First-principles data

- H/Si(100)-(2×1) at 1 ML coverage (one H on each dimerized Si), band of the scissor of CH2 bonded to two C (mixed with the antisymmetric deformation of CH3 bonded to C; one mode per cell) at the reacting site after the step Si-H* + Si(nPr)Cl3 → Si-Si(nPr)Cl2* + HCl, computational cell 1.2 nm² in area: rev-vdW-DF2 (remark: not checked against measurements; the product may have lower forms) IR intensity per cell with the field normal to the surface 0.0 km/mol